Simulation summary

formula  space group  system  functional  remark  result
ZnSe  F-43m  cleavage on the (111) plane, cut between atomic planes 2.45 Å apart, with Zn outermost on one side and Se on the other  r2SCAN+rVV10 on r2SCAN geometries  not checked against measurements  peak cohesive stress in unrelaxed cleavage, approximated by the stress at r2SCAN's peak-stress opening 14.4 GPa
TaN  Fm-3m  cleavage on the (110) plane, cut between atomic planes 1.55 Å apart, with Ta and N outermost on both sides  DFT-r2SCAN  not checked against measurements; in r2SCAN the structure is unstable, or nearly so, even before it's strained; r2SCAN probably overstates the clean faces' magnetism  ideal cleavage strength (rigid separation) 38.2 GPa; opening displacement at peak traction 0.49 Å